[r2SCAN] La2Rh3Ni (R-3m, no. 166): formation energy = -0.65 eV per atom